## MnCrSi2O6 in #15
r²SCAN+U+rVV10 results
V/N: 11.4 A^3/atom